According to r2SCAN meta-GGA, Zn2Ag3Ca3 (Cmcm, orthorhombic) has an incompressibility of 49 GPa.
At the r2SCAN meta-GGA level, Sn6NiY2 (Cmmm, orthorhombic) shows an incompressibility of 69 GPa.
According to r2SCAN meta-GGA, AuRh2CoLa6 (R3, rhombohedral) has an incompressibility of 32 GPa.
At the r2SCAN+rVV10 level, SmRbS2 (R-3m, rhombohedral) shows an incompressibility of 47 GPa.
According to r2SCAN meta-GGA, IrNi3 (Cmmm, orthorhombic) has an incompressibility of 246 GPa.
According to r2SCAN meta-GGA, GaRhMnTi (I-4m2, tetragonal) has an incompressibility of 154 GPa.
At the r2SCAN meta-GGA level, RhBaAsF (P4/nmm, tetragonal) shows an incompressibility of 72 GPa.
According to r2SCAN meta-GGA, Mn3Cu4Ge2 (P-62m) has an incompressibility of 117 GPa.